Crystal, Space group, Method, Volume per atom [Å³/atom]
Ca-Zn-In compound Ca2ZnIn3, #8, r2SCAN, 25.4
terbium iridium germanide Tb3Ir2Ge3, #63, r2SCAN, 20.2
Sc3RhIn2GaGe2, #38, r2SCAN, 18.9
TlAgHfSe2S, #11, r2SCAN+rVV10, 24.0